La₃Al₅O₁₂ garnet; r2SCAN+U ΔSCF, scaled to measurement; lowest Ce³⁺ 4f–5d absorption energy 2.35 eV
Ba₃Sc₄O₉ (space group R-3m), site: Ba2; r2SCAN+U ΔSCF, scaled to measurement; lowest Ce³⁺ 4f–5d absorption energy 2.80 eV; Ce³⁺ 5d → 4f emission band position 2.30 eV
BaMg₂O₃ (space group Immm); r2SCAN+U ΔSCF, scaled to measurement; lowest Ce³⁺ 4f–5d absorption energy 3.09 eV; Ce³⁺ 5d → 4f emission band position 2.91 eV
LaLuO3 (space group Pnma); r2SCAN+U ΔSCF, scaled to measurement; lowest Ce³⁺ 4f–5d absorption energy 3.84 eV; Ce³⁺ 5d → 4f emission band position 3.36 eV
BaGa₂Se₄ (space group Cccm); r2SCAN+U ΔSCF, scaled to measurement; lowest Ce³⁺ 4f–5d absorption energy 2.93 eV; Ce³⁺ 5d → 4f emission band position 2.84 eV
Sr₃Ga₃SbSi₂O₁₄ (space group P321); r2SCAN+U ΔSCF, scaled to measurement; lowest Ce³⁺ 4f–5d absorption energy 3.74 eV; Ce³⁺ 5d → 4f emission band position 3.43 eV